{"compound": "Sn segregant at the N-terminated Mo(110)/TiN(111) coincidence interface", "system": "energetically preferred site, 0.98 nm² of interface per solute atom, 14:13 surface cells matched at 0.8°, mismatch strain of 0.2% and -2.7% taken up by TiN", "method": "r²SCAN", "remark": "an idealized interface, with no sites tried inside the TiN", "minimum Sn-Mo distance from the solute [angstrom]": 2.74, "minimum Sn-N distance from the solute [angstrom]": 3.76, "QTAIM charge of the Sn solute [e]": -0.25, "Voronoi cell volume of the Sn solute [Å^3]": 17.2}